At the TASK level, near-interface Si_Al plus H in an a-Al2O3/a-InGaZnO4 stack (depth in a-Al2O3 = 0.9 Å, relative to interface 1) (remark: one site in one model; a metastable level in HSE06; the passivant doesn't stay bonded at the defect; the same calculation in HSE06 missed its lab check) shows a (+1/0) charge transition level above the VBM of amorphous InGaZnO4 of 0.66 eV.
At the TASK level, oxygen interstitial near the heterointerface of an amorphous SiO2 film on amorphous InGaZnO4 (1.8 Å deep in the amorphous SiO2 measured from interface #1, number of Si bonds 2 for charge +2 e and 2 for charge -2 e) (remark: one site in one model; a metastable level in HSE06; includes a wider rearrangement of the stack; the defect moves or rebonds away from this site; not converged with the cell's size; an unsure charge correction; its depth differs with its charge; the same calculation in HSE06 missed its lab check) shows a (+2/+1) charge transition level above the VBM of amorphous InGaZnO4 of 0.27 eV.
According to HISS, near-interfacial V_O in an amorphous HfO2/InGaZnO4 bilayer, both layers amorphous (depth in a-HfO2 = 1.1 Å, relative to interface 1) (remark: one site in one model; one charge is only metastable; the defect moves or rebonds away from this site; a lower state of another sort isn't counted; a lower structure may be missing; the same calculation in HSE06 missed its lab check) has a (+2/+1) charge transition level above the VBM of amorphous InGaZnO4 of 7.17 eV and a (+2/0) charge transition level above the VBM of amorphous InGaZnO4 of 5.96 eV.